Task: estimate the r2SCAN result for Al2 Bi2 Ca1 [R-3m, no. 166].
Answer: softest optical mode frequency at q = 0 (negative if unstable) 51.90 cm⁻¹

Task: estimate the HSE06 result for Al3 Pd1 Zr2 [R-3m, no. 166] (-1.5% uniaxial strain along [1-100]).
Answer: softest optical mode frequency at q = 0 (negative if unstable) 120.8 cm⁻¹

Q: What does r2SCAN give for alpha-BaHfP2O8 (+0.75% uniaxial strain along [001])?
A: The softest optical mode frequency at q = 0 (negative if unstable) is 44.11 cm⁻¹, the ε∞ (isotropic average) is 2.823 and the long-wavelength index of refraction (isotropic average) is 1.680.

Task: estimate the PBEsol result for Ge2 Hf1 O8 Zr1 [Immm, no. 71] (at 5 GPa).
Answer: softest optical mode frequency at q = 0 (negative if unstable) -63.42 cm⁻¹

Task: estimate the EAM (force field) result for Ag3 Ti1 [P6_3/mmc, no. 194].
Answer: softest optical mode frequency at q = 0 (negative if unstable) 70.48 cm⁻¹

Q: What does PBEsol give for Ca1 Ga2 Pt2 Sc1 [P-3m1, no. 164]?
A: The softest optical mode frequency at q = 0 (negative if unstable) is 66.38 cm⁻¹, the phonon contribution to the basal-plane electrical resistivity at room temperature is 21.14 μΩ cm, the c-axis resistivity due to electron-phonon scattering at room temperature is 39.35 μΩ cm, the λe-ph is 0.530 and the electron mean free path at room temperature is 4.887 nm.

Task: estimate the SevenNet-l3i5 (machine-learned potential) result for Pb2 Sn1 Sr1 Te4 [P2/m, no. 10] (on the lattice of CaPb2SnTe4).
Answer: softest optical mode frequency at q = 0 (negative if unstable) 18.23 cm⁻¹

Q: What does SevenNet-0+D3(BJ) (machine-learned potential) give for O4 Si1 Ti1 [C222_1, no. 20]?
A: The softest optical mode frequency at q = 0 (negative if unstable) is -51.14 cm⁻¹.

Task: estimate the r2SCAN result for As7 Ga5 In2 [I-4m2, no. 119].
Answer: softest optical mode frequency at q = 0 (negative if unstable) 42.31 cm⁻¹, mean κ_lat (T = 300 K) 18.22 W/m·K, phonon thermal conductivity perpendicular to the c-axis at room temperature 21.51 W/m·K and mean κ_lat of the monoisotopic crystal at room temperature 18.41 W/m·K

Task: estimate the PBEsol result for PtIn2 [Fm-3m] (+1.5% shear strain between [110] and [001]).
Answer: softest optical mode frequency at q = 0 (negative if unstable) 136.8 cm⁻¹

Q: What does vdW-DF3-opt1 give for RuZn2 [P4/mmm]?
A: The softest optical mode frequency at q = 0 (negative if unstable) is 71.34 cm⁻¹.

Q: What does r2SCAN give for As3 Ga1 In3 Sb1 [Cm, no. 8]?
A: The softest optical mode frequency at q = 0 (negative if unstable) is 43.87 cm⁻¹.

Task: estimate the PBEsol result for Li9NSe3 [Pm-3m].
Answer: softest optical mode frequency at q = 0 (negative if unstable) 126.4 cm⁻¹, ε∞ (isotropic average) 5.014, mean κ_lat (T = 300 K) 2.946 W/m·K, mean κ_lat of the monoisotopic crystal at room temperature 2.975 W/m·K, long-wavelength index of refraction (isotropic average) 2.239 and optical birefringence (extraordinary minus ordinary) 0.000

Q: What does PBEsol give for Ag1 In1 Sn2 [P4/mmm, no. 123] (+6.75% shear strain between [100] and [001])?
A: The softest optical mode frequency at q = 0 (negative if unstable) is 34.89 cm⁻¹.

Task: estimate the r2SCAN+D3(BJ) result for Ca1 Cl1 I1 [C2/m, no. 12].
Answer: softest optical mode frequency at q = 0 (negative if unstable) 43.00 cm⁻¹

Q: What does PBEsol give for Al1 Cu4 Zr1 [F-43m, no. 216]?
A: The softest optical mode frequency at q = 0 (negative if unstable) is 90.41 cm⁻¹, the λe-ph is 0.442 and the electron mean free path at room temperature is 3.958 nm.